{"formula": "p(2×2) asymmetric-dimer reconstruction of clean Ge(100)", "case": "surface Ge atom (bonded to 2 Ge, and to O of the adsorbate; 0.8 Å below the adsorbate-free surface's top heavy atom) beside reacted N2O (split into N2 (with no bond to the surface) and O (on Ge)), 0.78 nm⁻² coverage", "xc": "HSE06 ΔSCF on r2SCAN+rVV10 geometries", "remark": "a 3p hole stands in for the 3d one; other products may be lower; less sure, as electrons probably drifted into a level that the hole pulls down", "core-level Ge 3d5/2 binding energy (from the vacuum level of the adsorbate-free surface, calibrated to one measured line) [eV]": 34.63, "core-level Ge 3d5/2 binding-energy shift (relative to the substrate's own line) [eV]": 0.81}